First-principles data

Sn2HgSeTe2 (space group P-3m1) was studied in PET-OMAD-S (machine-learned potential), where its ΔEf equals -0.27 eV per atom.